Calculated properties

| crystal | symmetry | case | theory | remark | electron effective mass m* [m_0] |
|---|---|---|---|---|---|
| Zn4AlGaO7 | P63/mmc | -1.5% biaxial strain in the (0001) plane | DFT (r2SCAN) | - | 0.25 |
| Nb₂Mg₂SrO₈ | R3m | - | r²SCAN-L | doubtful | 0.59 |
| Ga₂Al₂BaO₇ | P6₃/m | P = 1.5 GPa | r²SCAN+rVV10+SOC | - | 0.39 |
| Mg₄Cd₂S₃Se₃ | P3m1 | - | EV93 | - | 0.24 |
| BaTeH6 | C2 | - | DFT (PBEsol) | - | 0.26 |
| Mn₂Mg₂S₃Se | Cm | +3% uniaxial deformation along [001], cell otherwise fixed | DFT (r2SCAN) | - | 1.42 |
| AlHgNO | Pmma | - | TASK | doubtful | 0.79 |
| Ba₃P₂O₂Se₆ | P3̄m1 | - | DFT (r2SCAN) | - | 0.41 |
| CAtN | R3m | fixed CIN cell | HISS+SOC | doubtful | 0.98 |
| C₁₀H₂I₂O₂S₂ | C2/c | - | vdW-DF3-opt2 | doubtful | 3.96 |
| Ga₆PAs₅ | R3 | - | DFT (r2SCAN) | - | 0.10 |
| lithium trisilicate (Li₂Si₃O₇) | Pbcm | - | hybrid DFT (HSE06) | - | 0.55 |
| MgPb₄S₃Se₂ | I4mm | [100]–[001] shear strain: +3% | DFT (r2SCAN) | doubtful: the cells may differ in a second way, such as a distortion that only some of them made, so their differences needn't come from the stated change | 0.33 |
| ScY₂La₃O₉ | P3m1 | - | BEEF-vdW | doubtful | 1.85 |
| monoclinic benzene (C₆H₆) | - | -3% (001) biaxial strain | mTASK | - | 2.14 |
| HfYNO₂ | I2₁2₁2₁ | P = 10 GPa | hybrid DFT (HSE06) | - | 0.53 |